First-principles data

Formula; Case; Functional; Remark; Result
amorphous SiO2 with 4.1 OH per nm²; "band of the rock of CH2 bonded to two C (mixed with the rock of CH3 bonded to C; one mode per cell) at the reacting site before the step O-H* + O-Ru(EtCp)* → (O)2Ru* + EtCpH (earlier: Ru(EtCp)(dmpd) binds at O-H and loses dmpd as Hdmpd; dmpd = 2,4-dimethylpentadienyl), 1.5 nm² cell"; rev-vdW-DF2; "not checked against measurements; one small patch, and a learned potential made the glass"; infrared intensity (per cell, field normal to the surface) 0.0 km/mol
β-Si3N4(0001) covered with NH2 (6.0 nm⁻²) and NH (6.0 nm⁻²); "band of the C-H stretch of CH2 bonded to C and N (the higher in wavenumber of 2 such; one mode per cell) at the reacting site before the step N-Hf(NH2)(NEtMe)2* + NH3 → N-Hf(NH2)2(NEtMe)* + HNEtMe (earlier: Hf(NEtMe)4 binds at N-H and loses NEtMe as HNEtMe, then NH3 replaces the grafted group's NEtMe with NH2, releasing HNEtMe), cell area 1.5 nm²"; DFT (PBEsol); "not checked against measurements; rough, from few k-points"; infrared intensity (per cell, summed over both in-plane directions) 7.7 km/mol
a-InGaZnO4 with 6.9 surface OH sites per nm²; band of the O-H stretch of hydrogen-bonded OH bonded to two Zn (one mode per cell) at the reacting site before the step O-H* + O-AlMe2* → (O)2AlMe* + CH4 (earlier: AlMe3 monomer binds at O-H and loses Me as CH4), cell area 1.2 nm²; DFT (PBEsol); "not checked against measurements; one small patch, and a learned potential made the glass"; infrared intensity (per cell, field normal to the surface) 23 km/mol
otherwise H-covered Si(110); band of the Si-H stretch of SiH bonded to three Si (4 modes per cell) at the reacting site after the step GeCl4(g) → GeCl3* + Cl* (at two bonded surface atoms (bare Si and bare Si)), 1.3 nm² cell; DFT (PBEsol); "not checked against measurements; the product may have lower forms"; infrared intensity (per cell, field normal to the surface) 8.0 km/mol
hydroxylated α-Al2O3(0001) surface with 15.3 bridging OH groups per nm²; "band of the bend of OH bonded to two Al and Zn (the 2nd highest in wavenumber of 3 such; one mode per cell) at the reacting site after the step O-SiMe3* + ZnEt2 → O-ZnEt* + SiMe3Et (earlier: SiMe3(NMe2) binds at O-H and loses NMe2 as HNMe2), cell area 1.4 nm²"; DFT (PBEsol); "not checked against measurements; another conformer than in r2SCAN+rVV10; the product may have lower forms"; infrared intensity (per cell, field normal to the surface) 35 km/mol
adsorbate-free Mo(110); band of the antisymmetric deformation of CH3 bonded to In (2 modes per cell) at the reacting site after the step InMe3 → InMe2* + Me*, cell area 1.1 nm²; rev-vdW-DF2; "not checked against measurements; the product may have lower forms"; infrared intensity (per cell, field normal to the surface) 0.1 km/mol